KMgHF2 in Pmma | Pollmann-Büttner model on r2SCAN+rVV10, with the ions' screening | binding energy of the direct exciton including lattice screening: 0.5499 eV | exciton radius for the direct transition with phonon screening: 3.3 Å